First-principles data

HSE06 run on PbUO4 (R-3m) finished: theoretical lowest direct bandgap = 3.30 eV
r2SCAN+rVV10 run on IrSbSe (Pmn21) finished: E_f = -0.5 eV atom⁻¹
r2SCAN run on Sr6In4Pb (P4/mmm) finished: density ρ = 4.96 g/cm³, cohesion energy = 2.66 eV atom⁻¹, DOS(EF) = 0.524 per eV per atom
PBEsol run on KNbTe2 (P63/mmc) finished: density ρ = 5.91 g/cm³